Calculated properties

crystal	space group	system	expt.	functional	calculated electronic band gap [eV]
SrThBr6	Pmma, orthorhombic	ultrathin sheet, 2L	-	r2SCAN+rVV10	2.9
C49 TiSi2(110)	-	thickness t = 10.2 Å	bulk TiSi2 (C49, Cmcm): band gap 0 eV (metallic, no gap)	HSE12s	0.0
Sc2CF2	R-3m, rhombohedral	ultrathin sheet, 3L	-	HSE12	2.2
monoclinic HfO2	-	-	band gap 5.7 eV (monoclinic)	r2SCAN+SOC	4.6
Zn3SnSe4	I-42m, tetragonal	-	-	LDA	0.4
Hf4InSn(101)	P4/mcc, tetragonal	thickness t = 8.6 Å	-	HSE	0.0
Co2AuCuSn4	P-3m1	-	-	r2SCAN+SOC	0.0
K2Li3AgV2O8	P-4, tetragonal	-	-	HSE	4.3
TaFe2Pt(100)	I-4m2, tetragonal	thickness t = 3.7 Å	-	TASK	0.0
HfMoN2	Pnma, orthorhombic	-	-	r2SCAN+SOC	0.0
Cs2MgI4(100)	I4/mmm, tetragonal	thickness t = 5.8 Å	-	HSE	3.9
Pt5Au4	I4/mmm, tetragonal	-	-	HSE	0.0